Calculated properties

| Formula | Space group | System | Theory | Remark | Result |
|---|---|---|---|---|---|
| alpha-quartz SiO2(0001) carrying 9.7 geminal silanols per square nanometre | - | band of the Si-O stretch of OH bonded to Si (2 modes per cell) at the reacting site before the step O-H* + HfCl4 → O-HfCl3* + HCl, computational cell 1.4 nm² in area | r²SCAN+rVV10 | such values missed their lab check in r2SCAN+rVV10 | ω_harm (lowest mode of the band) 937 cm⁻¹; upper end of the band's harmonic frequency range 947 cm⁻¹ |
| rutile SnO2 | P42/mnm | Tc on Sn's site, charge +2, spin 1/2, about D2h symmetry, nucleus: Tc with 6 O at 1.89 to 1.93 Å, part of the defect and with the most spin | DD-PBE0 on HSE06 geometries | - | Voronoi atomic spin population ρ 0.842 electrons |
| interstitial H near the interface of ZrO2/SiO2 on Si(001) | - | 4.9 Å into the amorphous ZrO2 from interface 2, the first interface of SiO2 with ZrO2, bonded to 1 O at charge +1, bonded to 3 Zr at charge -1 | HSE06 | one site in one model | M_tot (spin) for charge state -1 0.00 Bohr magnetons; H–Zr bond length, the shortest bond of the H atom, in charge state -1 2.041 Å; Q(H) from IAO analysis, charge state -1 -0.32 e |
| gaseous Mo(CO)2(PF3) | - | name: dicarbonyl(trifluorophosphine)molybdenum | G0W0@ωB97X-D3(BJ)//ωB97X-D3(BJ) | not checked against measurements | negative of the energy of occupied level 19 relative to vacuum, counted from the highest, degenerate levels grouped 39.1 eV |
| amorphous In-Ga oxide (In:Ga = 1:2) | - | O atom (neighbours Ga at 1.79 Å (which has 4 O), Ga at 1.87 Å (4 O), Ga at 2.08 Å (5 O)), defect-free, quenched sample 4 | r²SCAN ΔSCF | not checked against measurements; a learned potential made the glass | O 1s core-level binding energy shift relative to the O average in the defect-free film -0.37 eV |
| Cu | Fm-3m | randomly distributed Ga_Cu substitutional defects, concentration of 12.0 per 100 host sites, no thermal vibrations, isotropic average | LDA + Kubo-Greenwood on PBEsol geometries | - | residual electrical resistivity 8.8 uOhm cm; residual resistivity per unit defect concentration 0.73 μΩ cm per % of sites |
| OsAl | Pm-3m | Co diffusion via vacancies, on the Al sublattice, in a pair with one Al vacancy | PBEsol on r²SCAN geometries | not checked against measurements; an upper bound; activation energies built on it missed their lab check | 3D migration barrier 4.07 eV; highest saddle-point energy for solute jumps, relative to the most stable solute–vacancy pair 1.99 eV |
| reaction Rh(hfac)(CO)2* → Rh(CF3C(O)CC(CF3)O)(CO)2* + H* on Rh(100) | - | hfac: hexafluoroacetylacetonate | harmonic transition-state theory on r²SCAN+rVV10//rev-vdW-DF2 | the same calculation in rev-vdW-DF2 missed its lab check on barriers | 200 °C forward rate constant, log10(k/s⁻¹) 2.0; 300 °C forward rate constant, log10(k/s⁻¹) 4.0; 400 °C forward rate constant, log10(k/s⁻¹) 5.4; common logarithm of the rate constant of the back reaction in s⁻¹ per site, at 300 °C and unit coverages 4.3; log10 of the fraction of gas-phase collisions with the surface that lead to reaction at 300 °C 0.0 |